Computed values

SevenNet-l3i5 (machine-learned potential) gives Au2InN in P4/mmm (remark: doubtful: it relaxed to a cell whose proportions differ from the given one's by over 8%) an elastic constant C11 of 156.9 GPa, an elastic constant C12 of 54.54 GPa, an elastic constant C13 of 22.03 GPa, an elastic constant C33 of 61.60 GPa and an elastic constant C44 of -8.12 GPa.

PET-OMAD-S (machine-learned potential) predicts that ordered Cd0.5Hg0.5S in R3m (biaxially strained by +2.4% in the (0001) plane) has a volume of 25.7 Å³ per atom.